Computed values

## one Pd atom on free-standing monolayer 1H-MoS2 with O in place of one S of the upper face, at the transition state for passing through
r2SCAN+rVV10 results
remark: the top is a crossing of two electronic states
height above the mid-plane of the sheet: -0.26 Å
Bader charge of Pd: 0.03 e
minimum Pd–S separation: 2.28 Å
minimum Pd–Mo separation: 2.41 Å
structural deformation energy of the sheet: 7.06 eV